{"formula": "La3 Mn2 N6", "sg": "#139", "case": "double counting: following, bands: pbesol, kelvin: 600", "xc": "PBEsol+DMFT at 600 K, paramagnetic", "paramagnetic DMFT band gap [eV]": 0.0, "largest long-time local moment (z component, paramagnetic DMFT) [Bohr magnetons]": 2.14, "largest DMFT instantaneous local moment m_inst along the spin quantisation axis [Bohr magnetons]": 2.67}
{"formula": "Zn2MoO5", "sg": "C2/m", "xc": "DFT-r2SCAN", "total magnetic moment per atom [μB/atom]": 0.00}